DFT results

| formula | case | method | remark | result |
|---|---|---|---|---|
| CHCHCCHCHC(ads) → CHCCHCHC(ads) + CH(ads) on Co(0001) | - | RPBE//rev-vdW-DF2 | - | barrier height from the adsorbed reactant to the transition state 0.92 eV |
| the reaction SiCl3N(C(CH3)(NCH3))(CH3)* → SiCl2N(C(CH3)(NCH3))(CH3)* + Cl* on Ru/Si-terminated CsCl-type RuSi(110) | - | rev-vdW-DF2 | this method missed its lab check; an adsorbed state has a lower form, perhaps behind a barrier; a lower, chelated state may have been missed | barrier height from the adsorbed reactant to the transition state 0.63 eV |
| the reaction MoCl* → Mo* + Cl* on Mo(321) precovered with 7.2 Cl per nm² | 1.11 nm² cell | RPBE//rev-vdW-DF2 | the layer rearranges into a higher form than its reference, and a lower one may exist; an adsorbed state may be short-lived; the barrier may be far too high, as the path may not begin at the reactant's lowest pose; the saddle has no imaginary mode on a rigid slab | barrier height from the adsorbed reactant to the transition state 1.20 eV |
| CH3CCH* -> CH3CC* + H* on IrSi(011) with Si termination, in the b < a < c setting | - | optB88-vdW//rev-vdW-DF2 | the same calculation in rev-vdW-DF2 missed its lab check | barrier height from the adsorbed reactant to the transition state 1.31 eV; transition-state energy relative to the gas-phase reactant -0.67 eV |